{"compound": "IrNiFe6", "space_group": "P4/mmm", "system": "193Ir Mössbauer spectroscopy", "method": "DFT (r2SCAN)", "Mössbauer quadrupole splitting of iridium [mm/s]": -0.40, "electric field gradient Vzz at Ir [×10²¹ V/m²]": -2.58, "ηQ(Ir)": 0.00}
{"compound": "Au2Ca6S", "space_group": "P21/c", "system": "197Au Mössbauer spectroscopy", "method": "DFT (r2SCAN)", "Mössbauer quadrupole splitting of gold [mm/s]": 1.34, "electric field gradient Vzz at Au [×10²¹ V/m²]": 11.2, "ηQ(Au)": 0.91}
{"compound": "Pd2IrNb2", "space_group": "Immm", "system": "193Ir Mössbauer spectroscopy", "method": "DFT (r2SCAN)", "Mössbauer quadrupole splitting of iridium [mm/s]": 1.62, "electric field gradient Vzz at Ir [×10²¹ V/m²]": 9.22, "ηQ(Ir)": 0.94}
{"compound": "Sn3Au", "space_group": "I4/mmm", "system": "197Au Mössbauer spectroscopy", "method": "DFT (r2SCAN)", "Mössbauer quadrupole splitting of gold [mm/s]": -2.65, "electric field gradient Vzz at Au [×10²¹ V/m²]": -25.0, "ηQ(Au)": 0.00}
{"compound": "MgPdIr2O6", "space_group": "Cmmm", "system": "193Ir Mössbauer spectrum", "method": "DFT (r2SCAN)", "Mössbauer quadrupole splitting of iridium [mm/s]": 1.93, "electric field gradient Vzz at Ir [×10²¹ V/m²]": 11.2, "ηQ(Ir)": 0.88}
{"compound": "Al4AuPt3Sr2", "space_group": "P-4m2", "system": "197Au Mössbauer spectroscopy", "method": "DFT (r2SCAN)", "Mössbauer quadrupole splitting of gold [mm/s]": 1.99, "electric field gradient Vzz at Au [×10²¹ V/m²]": 18.8, "ηQ(Au)": 0.00}
{"compound": "GaIr2Mg8", "space_group": "C2/m", "system": "193Ir Mössbauer spectroscopy", "method": "DFT (r2SCAN)", "Mössbauer quadrupole splitting of iridium [mm/s]": -1.10, "electric field gradient Vzz at Ir [×10²¹ V/m²]": -7.12, "ηQ(Ir)": 0.08}
{"compound": "AuTl2LiTe2", "space_group": "Ibam", "system": "197Au Mössbauer spectroscopy", "method": "r2SCAN+rVV10", "Mössbauer quadrupole splitting of gold [mm/s]": -0.31, "electric field gradient Vzz at Au [×10²¹ V/m²]": -2.87, "ηQ(Au)": 0.41}
{"compound": "Ir3YSi2", "space_group": "P6/mmm", "system": "193Ir Mössbauer spectroscopy", "method": "DFT (r2SCAN)", "Mössbauer quadrupole splitting of iridium [mm/s]": 2.12, "electric field gradient Vzz at Ir [×10²¹ V/m²]": 13.5, "ηQ(Ir)": 0.29}
{"compound": "IrRuCaGe2", "space_group": "I-4m2", "system": "193Ir Mössbauer spectroscopy", "method": "DFT (r2SCAN)", "Mössbauer quadrupole splitting of iridium [mm/s]": 2.40, "electric field gradient Vzz at Ir [×10²¹ V/m²]": 15.6, "ηQ(Ir)": 0.00}
{"compound": "Ir4PrB4", "space_group": "P42/n", "system": "193Ir Mössbauer spectroscopy", "method": "DFT (r2SCAN)", "Mössbauer quadrupole splitting of iridium [mm/s]": -1.99, "electric field gradient Vzz at Ir [×10²¹ V/m²]": -11.8, "ηQ(Ir)": 0.76}
{"compound": "AuCeSb2", "space_group": "P4/nmm", "system": "197Au Mössbauer spectroscopy", "method": "r2SCAN+rVV10", "Mössbauer quadrupole splitting of gold [mm/s]": -0.44, "electric field gradient Vzz at Au [×10²¹ V/m²]": -4.17, "ηQ(Au)": 0.15}
{"compound": "BaAu2ZnSn", "space_group": "I-4m2", "system": "197Au Mössbauer spectrum", "method": "DFT (r2SCAN)", "Mössbauer quadrupole splitting of gold [mm/s]": 2.13, "electric field gradient Vzz at Au [×10²¹ V/m²]": 20.0, "ηQ(Au)": 0.14}
{"compound": "Pt3IrNi4", "space_group": "C2/m", "system": "193Ir Mössbauer spectroscopy", "method": "DFT (r2SCAN)", "Mössbauer quadrupole splitting of iridium [mm/s]": 0.93, "electric field gradient Vzz at Ir [×10²¹ V/m²]": 6.02, "ηQ(Ir)": 0.16}
{"compound": "AuBiK2Cl6", "space_group": "P1", "system": "197Au Mössbauer spectroscopy", "method": "r2SCAN+rVV10", "Mössbauer quadrupole splitting of gold [mm/s]": -3.85, "electric field gradient Vzz at Au [×10²¹ V/m²]": -36.2, "ηQ(Au)": 0.16}
{"compound": "YAu2ZnAl", "space_group": "I-4m2", "system": "197Au Mössbauer spectrum", "method": "DFT (r2SCAN)", "Mössbauer quadrupole splitting of gold [mm/s]": -1.96, "electric field gradient Vzz at Au [×10²¹ V/m²]": -18.5, "ηQ(Au)": 0.04}
{"compound": "Ga4IrZr", "space_group": "Cmcm", "system": "193Ir Mössbauer spectroscopy", "method": "DFT (r2SCAN)", "Mössbauer quadrupole splitting of iridium [mm/s]": 2.28, "electric field gradient Vzz at Ir [×10²¹ V/m²]": 14.7, "ηQ(Ir)": 0.13}
{"compound": "Sc2Ir4GaAl", "space_group": "P4/mmm", "system": "193Ir Mössbauer spectrum", "method": "DFT (r2SCAN)", "Mössbauer quadrupole splitting of iridium [mm/s]": 0.14, "electric field gradient Vzz at Ir [×10²¹ V/m²]": 0.79, "ηQ(Ir)": 0.98}
{"compound": "Zn2IrY8", "space_group": "C2/m", "system": "193Ir Mössbauer spectroscopy", "method": "DFT (r2SCAN)", "Mössbauer quadrupole splitting of iridium [mm/s]": -1.40, "electric field gradient Vzz at Ir [×10²¹ V/m²]": -8.63, "ηQ(Ir)": 0.59}
{"compound": "IrY2Se", "space_group": "R-3m", "system": "193Ir Mössbauer spectroscopy", "method": "DFT (r2SCAN)", "Mössbauer quadrupole splitting of iridium [mm/s]": 0.59, "electric field gradient Vzz at Ir [×10²¹ V/m²]": 3.83, "ηQ(Ir)": 0.00}
{"compound": "Al11IrMg17", "space_group": "Cm", "system": "193Ir Mössbauer spectroscopy", "method": "DFT (r2SCAN)", "Mössbauer quadrupole splitting of iridium [mm/s]": -0.57, "electric field gradient Vzz at Ir [×10²¹ V/m²]": -3.67, "ηQ(Ir)": 0.05}
{"compound": "IrRhNiCr", "space_group": "Pmm2", "system": "193Ir Mössbauer spectroscopy", "method": "DFT (r2SCAN)", "Mössbauer quadrupole splitting of iridium [mm/s]": 1.61, "electric field gradient Vzz at Ir [×10²¹ V/m²]": 10.3, "ηQ(Ir)": 0.26}
{"compound": "GaIr2Sc4", "space_group": "R-3m", "system": "193Ir Mössbauer spectroscopy", "method": "DFT (r2SCAN)", "Mössbauer quadrupole splitting of iridium [mm/s]": 0.49, "electric field gradient Vzz at Ir [×10²¹ V/m²]": 3.15, "ηQ(Ir)": 0.00}
{"compound": "SnIrRhZr", "space_group": "I-4m2", "system": "193Ir Mössbauer spectroscopy", "method": "DFT (r2SCAN)", "Mössbauer quadrupole splitting of iridium [mm/s]": -1.43, "electric field gradient Vzz at Ir [×10²¹ V/m²]": -9.28, "ηQ(Ir)": 0.00}